Crystal & Space group & Case & Theory & Remark & Result & observed \\
\hline
V$_{4}$SrCs$_{2}$O$_{12}$ & P4/mmm, tetragonal & - & PBE & - & computed widest gap in the density of states around E$_{F}$ 2.598 eV; computed energy separation between the highest filled and lowest empty states 2.598 eV & - \\
WC-type tungsten mononitride(11-20) surface & - & 8.5 Å film & LDA & - & avg. NN distance r$_{NN}$ 2.100 angstrom; vertical distance between the film's topmost and bottommost nuclei 6.909 angstrom; min. internuclear distance 2.061 angstrom & - \\
Sb$_{4}$SeTe$_{5}$ & - & neutral Te vacancy (site 2 of 3) in a sheet, 20-atom cell, from the pure elements & PBE & - & formation energy E$_{f}$ 1.2 eV & - \\
Pb2Bi2Te5 & Cm & - & r2SCAN+rVV10 & doubtful: it includes the strain energy of another functional's geometry & formation enthalpy -0.3 eV/atom & Pb2Bi2Te5 (P-3m1): formation enthalpy = -225 kJ/mol \\
Sc$_{2}$Sr$_{2}$CAs$_{2}$ & P-6m2, hexagonal & Ba on the Sr site, 1 in 8 & PBEsol & - & a-axis lattice constant 4.010 angstrom; lattice parameter c 12.57 angstrom; ⟨d⟩ from the doped site to its 4 NNs 3.051 angstrom; per-atom volume change ΔV/V$_{0}$ 0.903 % & - \\
FeNi(11-20) surface & P-6m2, hexagonal & 7.4 Å film & PBEsol & - & avg. NN distance r$_{NN}$ 2.413 angstrom; vertical distance between the film's topmost and bottommost nuclei 6.122 angstrom; min. internuclear distance 2.403 angstrom & - \\
In$_4$S$_2$SeTe & #156 & - & r2SCAN+D3(BJ)-ATM & - & single-crystal elastic constant C33 28.76 GPa; single-crystal elastic constant C44 9.09 GPa; highest Gamma-point phonon wavenumber of the calculated cell 262.0 cm-1; energy of mixing ΔE$_{mix}$ (reference states: In$_{2}$SeS and In$_{2}$TeS, both in space group P3m1) 5.714 meV atom⁻¹ & - \\
trilithium bismuthide & P6$_{3}$/mmc, hexagonal & - & HSE06 & - & computed minimum vertical band gap 1.372 eV & - \\
WTaSe4 & - & sheet & PBEsol & - & WF 5.4 eV & - \\
Co$_{2}$GeSi(001) surface & P2$_{1}$, monoclinic & 13.5 Å film & AM05 & - & WF 4.3 eV & - \\
Mo$_{2}$W$_{3}$Si$_{10}$(010) surface & Fmmm, orthorhombic & 7.9 Å film & PBE & - & WF 4.5 eV & - \\
InBP$_{2}$ & P3m1, trigonal & - & MACE-MPA-0 (machine-learned potential) & - & bulk modulus 70 GPa & - \\